Computed values

DFT (r2SCAN) gives BaAlSi5O2N7 (P1, No. 1) a distance to the next valence band of 0.58 eV.
r2SCAN+rVV10 gives Tl2ZnBr3Cl (P21/m, No. 11) a distance to the next valence band of 0.15 eV.
r2SCAN+rVV10 predicts that C8H16N2O6 (P21/c, No. 14) has a distance to the next valence band of 0.00 eV.
DFT (r2SCAN) predicts that KTbP2O7·2H2O (P21/c, No. 14) has a distance to the next valence band of 0.00 eV.
r2SCAN+rVV10 gives C12H12O3S (P-1) a distance to the next valence band of 0.08 eV.
DFT (r2SCAN) gives Cu2Ti3P6TeO24 (R3, No. 146) a distance to the next valence band of 0.00 eV.
DFT (r2SCAN) predicts that K2Zn3(SeO3)4 (C2/c, No. 15) has a distance to the next valence band of 0.00 eV.
DFT (r2SCAN) predicts that La3SbN2 (Pmmn, No. 59) has a distance to the next valence band of 0.02 eV.
r2SCAN+rVV10 predicts that C10H16O (P21) has a distance to the next valence band of 0.00 eV.
r2SCAN+rVV10 gives mercury cadmium zinc telluride (Hg2Cd2ZnTe5) (I-4m2, No. 119) a distance to the next valence band of 0.00 eV.
DFT (r2SCAN) gives zinc(II) oxide a distance to the next valence band of 0.00 eV.
r2SCAN+rVV10 gives ZrBr2Cl2 (P2/c, No. 13) a distance to the next valence band of 0.14 eV.
r2SCAN+rVV10 gives CsCuTeBr6 (C2, No. 5) a distance to the next valence band of 0.01 eV.
r2SCAN+rVV10 predicts that strontium calcium antimonide (Sr2Ca3Sb4) (P21/c, No. 14) has a distance to the next valence band of 0.00 eV.
r2SCAN+rVV10 gives sodium strontium arsenide (Na4Sr3As4) (Immm, No. 71) a distance to the next valence band of 0.22 eV.
r2SCAN+rVV10 predicts that C10H4N2S2 (P-1, No. 2) has a distance to the next valence band of 1.29 eV.